Q: What does r2SCAN give for CdI2-type PdTe₂ (at 2 GPa)?
A: The lowest optical phonon frequency at Γ (imaginary shown as negative) is 73.00 cm-1.